We ran HSE06 on Mg6S5Se (C2/m, #12) and found that its calculated smallest direct gap is 3.622 eV.

We ran BLYP on RuNiCuAl3 (Amm2, #38) and found that its calculated band gap is 0.0 eV.

We ran MS-PBEl on Ti3Mo3Ge2Si (P-62m) and found that its formation energy is -0.5 eV/atom.

When VTiCN (R3m, #160) (at 5 GPa) is calculated with AM05, the volume is 9 Å³/atom.

We ran PET-OMat-S (machine-learned potential) on NaGeSb (P63mc) and found that its formation energy is -0.2 eV/atom.

When CsRb4I5 (Immm, #71) is calculated with HSE12s, the bulk modulus is 10 GPa.

We ran r²SCAN on TaV (P4/mmm, #123) (superlattice, 3/3 stacking) and found that its volume is 16 Å³/atom.

When PtRh2 (P-3m1, #164) (constrained to the PtPd2 lattice) is calculated with r²SCAN, the resistivity from phonons at 300 K (in the basal plane) is 9.585 μΩ cm, the resistivity from phonons at 300 K (along c) is 12.40 μΩ cm, the electron-phonon coupling constant λ is 0.556 and the electrons' mean free path at 300 K is 4.356 nm.

When Hf2Mo (Cmcm, #63) is calculated with r²SCAN, the density of states within about 0.2 eV of the Fermi level is 1.044 states/eV per atom.

When TaTiPd2 (P4mm, #99) is calculated with rev-vdW-DF2, the volume is 16 Å³/atom.

We ran HSE06 on Mn2Sb (dimanganese antimonide) (P4/nmm, #129) (remark: not the ground state) and found that its density of states within about 0.2 eV of the Fermi level is 0.242 states/eV per atom, its spin polarisation near the Fermi level is -16.19 % and its largest spin moment on one atom is 4.510 μB. In experiments on it, the ordered moment is 3.87 μB (Cu2Sb type, for Mn, M(II) site).

We ran r²SCAN on Ga2AlP2As (Imm2, #44) and found that its hole mass (harmonic mean over directions) is 0.283 m_e.

We ran PBEsol on La3ZnSn2 (P4/mmm) and found that its density of states within about 0.2 eV of the Fermi level is 0.943 states/eV per atom, its shear modulus (Hill average) is 19.10 GPa, its Young's modulus (Hill average) is 51.26 GPa, its elastic constant C11 is 62.02 GPa, its elastic constant C12 is 41.91 GPa and its elastic constant C13 is 55.28 GPa.

We ran r²SCAN on Ga4C2SSe (I-4) (remark: doubtful: two programs disagree under PBEsol) and found that its electron effective mass is 0.30 m_e.

When Ga3AlP2Sb2 (Amm2, #38) is calculated with LDA (remark: doubtful: it includes the strain energy of another functional's geometry), the formation energy is -0.2 eV/atom.

We ran LDA on TlSe-type InGaTe2 (I4/mcm) (at 2 GPa) and found that its calculated band gap is 0.0 eV.

We ran LAK on Pt2S2SeTe (Pm) and found that its density of states within about 0.2 eV of the Fermi level is 0.127 states/eV per atom.

When GeClBr (C2/m, #12) (at 4 GPa) is calculated with rVV10 (remark: without LO-TO splitting), the highest zone-center phonon is 223 cm-1.

When InAl4P3As2 (Imm2, #44) is calculated with LDA (remark: without LO-TO splitting), the highest zone-center phonon is 448 cm-1.

When LaAgSeS (P3m1, #156) is calculated with HSE06, the lowest optical phonon at the zone centre (negative if imaginary) is 13.28 cm⁻¹.

When In4P3As (P3m1, #156) is calculated with r²SCAN, the volume is 26 Å³/atom.

When SiN2 (Pa-3, #205) (+2% [111] uniaxial strain, lateral dimensions fixed) is calculated with N12, the lowest optical phonon at the zone centre (negative if imaginary) is 410.3 cm⁻¹, the mean electronic relative permittivity is 5.466, the long-wavelength refractive index (mean over directions) is 2.338 and the birefringence (extraordinary less ordinary index) is 0.028.

When Cd3In3P3Se2S (Cm, #8) is calculated with HSE06, the volume is 27 Å³/atom.

When TaPd2 (Immm, #71) (-2.25% [001] uniaxial strain) is calculated with HSE06, the density of states within about 0.2 eV of the Fermi level is 0.458 states/eV per atom, the mean Fermi velocity is 6.222 10⁵ m/s, the energy relative to the unstrained cell is 6.700 meV/atom and the uniaxial stress, positive in tension is -6.230 GPa.

We ran RPA@r²SCAN on RbSrIrH6 (F-43m) and found that its formation energy is -0.5 eV/atom.

When LuNbS4 (I4_1/a, #88) is calculated with PET-OMAD-S (machine-learned potential), the formation energy is -1.1 eV/atom.

When MgGeP2O8 (C2/m, #12) is calculated with PBEsol, the bulk modulus is 94 GPa.

We ran SevenNet-0 (machine-learned potential) on Sr2BiBr2 (I4/mmm) and found that its shear modulus (Hill average) is 12.00 GPa, its Young's modulus (Hill average) is 32.14 GPa, its elastic constant C11 is 52.90 GPa, its elastic constant C12 is 31.77 GPa, its elastic constant C13 is 15.21 GPa and its elastic constant C33 is 69.41 GPa.

We ran r²SCAN0 on In3AlP3As (Pmm2) and found that its calculated band gap is 2.4 eV.

We ran B3LYP+SOC on Mg2Cd5STe6 (R3m, #160) (+2.4% (0001) biaxial strain) and found that its calculated band gap is 1.1 eV.

We ran rev-vdW-DF2 on CsNaK4I6 (C2/m) and found that its electron effective mass is 0.32 m_e.

When SrAlGaB2O7 (R3) (-3% biaxial strain in the (0001) plane) is calculated with PBEsol, the volume is 14 Å³/atom.